Calculated properties

SevenNet-0 (machine-learned potential) run on Ba₅SrS₄O₂ (space group C2/m) (remark: doubtful: the cell and its end members may not have kept one structure) finished: energy of mixing ΔE_mix (reference states: Ba₅SrO₆ and Ba₅SrS₆, both in space group C2/m) = 80.69 meV atom⁻¹
r2SCAN run on Ba₅SrSO₅ (space group Cm) finished: energy of mixing ΔE_mix (reference states: Ba₅SrO₆ and Ba₅SrS₆, both in space group C2/m) = 64.08 meV atom⁻¹